With DFT-LDA, we obtain for a 6-layer stack of WS2 in AbA BcB CaC AbA CaC BcB stacking (anion positions in capital letters, lowest atomic plane first) (remark: not checked against measurements) a difference in mean electrostatic potential at the atomic sites (layer 2 minus layer 1, counted from the bottom) of -67.1 mV, a difference in mean electrostatic potential at the atomic sites (layer 3 minus layer 2, counted from the bottom) of -79.0 mV, a difference in mean electrostatic potential at the atomic sites (layer 4 minus layer 3, counted from the bottom) of -77.5 mV, a difference in mean electrostatic potential at the atomic sites (layer 5 minus layer 4, counted from the bottom) of 77.8 mV and a difference in mean electrostatic potential at the atomic sites (layer 6 minus layer 5, counted from the bottom) of 67.1 mV.
With rev-vdW-DF2 with spin-orbit coupling, we obtain for a WSe2 stack of 6 layers with layer stacking AbA BcB CaC AbA BcB AbA, sites lettered from the bottom (anion positions in capital letters, lowest atomic plane first) (remark: not checked against measurements) a difference in mean electrostatic potential at the atomic sites (layer 2 minus layer 1, counted from the bottom) of -42.5 mV, a difference in mean electrostatic potential at the atomic sites (layer 3 minus layer 2, counted from the bottom) of -52.9 mV, a difference in mean electrostatic potential at the atomic sites (layer 4 minus layer 3, counted from the bottom) of -52.9 mV, a difference in mean electrostatic potential at the atomic sites (layer 5 minus layer 4, counted from the bottom) of -50.9 mV and a difference in mean electrostatic potential at the atomic sites (layer 6 minus layer 5, counted from the bottom) of 40.4 mV.
Calculations on AbbA–CaaC–AccA–CaaC-stacked 4L GaSe (anion positions in capital letters, lowest atomic plane first) with r2SCAN+rVV10 (remark: not checked against measurements) yield a difference in mean electrostatic potential at the atomic sites (layer 2 minus layer 1, counted from the bottom) of 25.8 mV, an areal density of electrons transferred upward from layer 1 to layer 2 of -0.72 ×10¹² cm⁻², a difference in mean electrostatic potential at the atomic sites (layer 3 minus layer 2, counted from the bottom) of 0.2 mV, an areal density of electrons transferred upward from layer 2 to layer 3 of 0.00 ×10¹² cm⁻², a difference in mean electrostatic potential at the atomic sites (layer 4 minus layer 3, counted from the bottom) of -7.9 mV and an areal density of electrons transferred upward from layer 3 to layer 4 of 0.06 ×10¹² cm⁻².
Calculations on a 6-layer stack of BN in Ab Bc Ca Bc Ca Ab stacking (anion positions in capital letters, lowest atomic plane first) with rev-vdW-DF2 with spin-orbit coupling (remark: not checked against measurements) yield a difference in mean electrostatic potential at the atomic sites (layer 2 minus layer 1, counted from the bottom) of 163.1 mV, a difference in mean electrostatic potential at the atomic sites (layer 3 minus layer 2, counted from the bottom) of 137.3 mV, a difference in mean electrostatic potential at the atomic sites (layer 4 minus layer 3, counted from the bottom) of -130.8 mV, a difference in mean electrostatic potential at the atomic sites (layer 5 minus layer 4, counted from the bottom) of 134.7 mV and a difference in mean electrostatic potential at the atomic sites (layer 6 minus layer 5, counted from the bottom) of 107.9 mV.